DFT results

orthorhombic CaCl2 in Pnnm; r2SCAN+rVV10; net magnetic moment μ: 0.00 μB per atom
trigonal Be4B in P-3m1; DFT (r2SCAN); net magnetic moment μ: 0.00 μB per atom